Task: estimate the rev-vdW-DF2 result for a single GaSe-type AlSe layer on a single PtSe$_{2}$ layer in antiparallel orientation and AbC AccA registry (registry given bottom first, anions in caps, strained to a shared lattice constant a) (remark: not checked against measurements; sensitive to the choice of valence shells).
Answer: interlayer spacing between the facing atomic planes 3.091 Å